formula  case  theory  remark  result
Lu-doped polar orthorhombic ZrO2 (Pca2₁) with Lu on 18.8% of cation sites and charge-compensating vacancies on 4.69% of O sites  zero external stress, random alloy modelled by one Zr26Lu6O61 SQS  r²SCAN+rVV10  the polar phase is strongly distorted  CN_eff(Lu) 6.7; mean bond length around Lu 2.258 Å; CN_eff(Zr) 6.5; mean bond length around Zr 2.137 Å; CN_eff(O) 3.4; mean bond length around O 2.155 Å
amorphous InGaZnO4 with a low mass density of 5.53 g cm⁻³  O atom (of a hydroxyl; neighbours Zn at 1.94 Å (which has 4 O), Zn at 2.12 Å (4 O), In at 2.32 Å (5 O); H at 0.995 Å; 0.99 Å from the defect) at interstitial H (charge -1; as a hydroxyl; nearest metals Zn at 2.3 Å, Zn at 2.4 Å, Ga at 3.0 Å, In at 3.0 Å and Zn at 3.0 Å)  r2SCAN  such values missed their lab check; a learned potential made the glass; metals trap two of the electrons, and in HSE06 such forms are almost never as stable as charge +1; includes a lasting rearrangement of the glass; the sign means little, as η is near 1  ¹⁷O C_Q -4.64 MHz; quadrupolar asymmetry parameter η_Q 0.93